DFT results

## Fe in R-3m, (0001) facet, thickness t = 3.9 Å
r2SCAN meta-GGA results
electronic DOS in a window of about ±0.2 eV centered on the Fermi energy: 1.926 states/eV per atom

## ScCo4Sb2 (scandium cobalt antimonide) in P4_2/mnm, (100) facet, thickness t = 3.6 Å
DFT (PBEsol) results
electronic DOS in a window of about ±0.2 eV centered on the Fermi energy: 1.643 states/eV per atom
spin polarisation near the Fermi level: -66.41 %
max. atomic spin moment m_s: 1.822 μB

## Ir-Co compound Ir2Co in C2/m, (100) facet, thickness t = 4.7 Å
SOGGA results
electronic DOS in a window of about ±0.2 eV centered on the Fermi energy: 1.529 states/eV per atom
spin polarisation near the Fermi level: -14.10 %
max. atomic spin moment m_s: 1.333 μB

## Ta-Rh compound TaRh2 in I4_1/amd, (001) facet, thickness t = 6.0 Å
DFT (PBEsol) results
electronic DOS in a window of about ±0.2 eV centered on the Fermi energy: 0.627 states/eV per atom

## La-Ir-Pd compound La2IrPd in Amm2, (010) facet, thickness t = 7.9 Å
optB88-vdW results
electronic DOS in a window of about ±0.2 eV centered on the Fermi energy: 0.750 states/eV per atom

## Mg-Sc-Zn compound Mg2ScZn in P4mm, (110) facet, thickness t = 13.3 Å
r2SCAN meta-GGA results
electronic DOS in a window of about ±0.2 eV centered on the Fermi energy: 0.686 states/eV per atom

## Sr2PtAl in R3m, (11-20) surface, 6.5 Å film
DFT (PBEsol) results
electronic DOS in a window of about ±0.2 eV centered on the Fermi energy: 0.834 states/eV per atom

## RuPtNi2 in I-4m2, (100) surface, 5.4 Å film
DFT (PBEsol) results
electronic DOS in a window of about ±0.2 eV centered on the Fermi energy: 1.690 states/eV per atom